Simulation summary

rhombohedral Sc4Pd2Pt (space group R-3m, no. 166) was studied in r²SCAN, where its CIELAB lightness L* equals 76, its CIELAB a* (+ red, − green) equals -1, its CIE b* equals 24 and its CIELAB chroma equals 24.
Within r²SCAN, monoclinic HfZrC (space group C2/m, no. 12) is found to have a CIELAB lightness L* of 67, a CIELAB a* (+ red, − green) of 10, a CIE b* of 2 and a CIELAB chroma of 10.
Within r²SCAN, monoclinic Sc4SbPSe2 (space group P2/m, no. 10) is found to have a CIELAB lightness L* of 64, a CIELAB a* (+ red, − green) of 0.00, a CIE b* of 0.00 and a CIELAB chroma of 0.00.
Within r²SCAN, CaNi2Si (space group Cmcm) is found to have a CIELAB lightness L* of 78, a CIELAB a* (+ red, − green) of -2, a CIE b* of 5 and a CIELAB chroma of 5.